Simulation summary

Within DFT-r2SCAN, a Ga atom (bonded to 4 O; 3.18 Å from the defect) at an O vacancy holding one H (charge +1; as H on metal; the missing O was bonded to 2 Ga and 1 Zn; nearest metals Zn at 2.2 Å, Ga at 2.2 Å, Ga at 2.4 Å, Zn at 2.8 Å and Ga at 3.2 Å) in amorphous InGaZnO4 (remark: not checked against measurements; a learned potential made the glass; without the cell's charged background, about 0.2 eV higher per unit of positive charge; with the core hole its sign may differ) is found to have a Ga 1s binding energy shift without final-state effects, relative to the Ga average in the defect-free film of 0.01 eV and a Ga 1s BE shift (initial state only, same atom, defective minus pristine) of 0.02 eV.